{"compound": "In4AlP2As3", "space_group": "C2", "method": "PET-OMAD-S (machine-learned potential)", "B_0 [GPa]": 61}
{"compound": "CdSe", "space_group": "Fm-3m", "method": "DFT-PBEsol", "B_0 [GPa]": 73, "experiment": "bulk modulus = 74 GPa (6-coordinate, high-pressure phase)"}
{"compound": "Hf3CN2", "space_group": "I4/mmm", "method": "DFT-PBE", "B_0 [GPa]": 253}
{"compound": "LiSr2Ca2GaAs4", "space_group": "Cm", "method": "PET-OMat-S (machine-learned potential)", "B_0 [GPa]": 38}
{"compound": "Cu2InAlO4", "space_group": "P-3m1", "method": "DFT-PBEsol", "B_0 [GPa]": 152}
{"compound": "RuNiSi2", "space_group": "P21", "method": "DFT-PBEsol", "B_0 [GPa]": 232}
{"compound": "ordered Mg0.5Zn0.5Se", "space_group": "P63mc", "method": "PET-OMat-S (machine-learned potential)", "B_0 [GPa]": 49}
{"compound": "L12 FeCu3", "space_group": "Pm-3m", "method": "DFT-PBEsol", "remark": "not the ground state", "B_0 [GPa]": 164}
{"compound": "K4Ag2SbAs", "space_group": "Amm2", "method": "SevenNet-l3i5 (machine-learned potential)", "B_0 [GPa]": 16}
{"compound": "Mg5Al3", "space_group": "Amm2", "method": "MEAM (force field)", "B_0 [GPa]": 47}
{"compound": "CsRbPt3S4", "space_group": "Fmm2", "method": "PET-OMat-S (machine-learned potential)", "B_0 [GPa]": 20}
{"compound": "Co2Cu3", "space_group": "R-3m", "method": "EAM (force field)", "B_0 [GPa]": 135}
{"compound": "Sc2AlN3", "space_group": "C2/c", "method": "DFT-PBEsol", "B_0 [GPa]": 221}
{"compound": "Cd4Zn2TeS5", "space_group": "C2", "method": "DFT-PBEsol", "B_0 [GPa]": 61}
{"compound": "ordered Zr0.25Ti0.75Re2", "space_group": "P3m1", "method": "PET-OMat-S (machine-learned potential)", "B_0 [GPa]": 256}
{"compound": "C40 TaGe2", "method": "DFT-PBE", "B_0 [GPa]": 150}
{"compound": "Mg2AgAu", "space_group": "Fm-3m", "method": "PET-MAD-S 1.6 (machine-learned potential)", "B_0 [GPa]": 78}
{"compound": "Cs2MgCdBr6", "space_group": "P-3m1", "method": "DFT-PBEsol", "B_0 [GPa]": 14}
{"compound": "SrTiO3", "space_group": "P4/mbm", "method": "DFT-PBEsol", "B_0 [GPa]": 185, "experiment": "SrTiO3 (perovskite, cubic, Pm-3m): bulk modulus = 174.1 GPa (298 K, adiabatic, from single-crystal elastic constants, ultrasonic pulse)"}
{"compound": "NbW2Mo2", "space_group": "I4mm", "method": "PET-MAD-S 1.6 (machine-learned potential)", "B_0 [GPa]": 196}
{"compound": "HfTiVN3", "space_group": "Imm2", "method": "PET-OMat-S (machine-learned potential)", "B_0 [GPa]": 251}
{"compound": "Y3NbO7", "space_group": "Cmcm", "method": "SevenNet-0+D3(BJ) (machine-learned potential)", "B_0 [GPa]": 140}
{"compound": "ordered ZnTe0.75Se0.25", "space_group": "P-43m", "method": "PBEsol+D3(BJ)", "B_0 [GPa]": 55}
{"compound": "K3S2O", "space_group": "P3", "method": "SevenNet-l3i5 (machine-learned potential)", "B_0 [GPa]": 26}
{"compound": "YGa3O6", "space_group": "R3", "method": "DFT-PBE", "B_0 [GPa]": 160}
{"compound": "YTh3", "space_group": "Pm-3m", "method": "DFT-PBEsol", "B_0 [GPa]": 56}
{"compound": "Hg4TeSe3", "space_group": "P-43m", "method": "DFT-PBEsol", "B_0 [GPa]": 49}
{"compound": "Co4HfZrSi4", "space_group": "Cmmm", "method": "MACE-MPA-0 (machine-learned potential)", "B_0 [GPa]": 189}
{"compound": "Sc2ZnGeO6", "space_group": "R3", "method": "DFT-r2SCAN", "B_0 [GPa]": 154}
{"compound": "ordered InSb0.5As0.5", "space_group": "P-4m2", "method": "DFT-PBEsol", "B_0 [GPa]": 49}
{"compound": "ZrPtSi2", "space_group": "Pmn21", "method": "PET-OMat-S (machine-learned potential)", "B_0 [GPa]": 151}
{"compound": "Ga3Te4", "space_group": "Fd-3m", "method": "DFT (LDA)", "B_0 [GPa]": 52}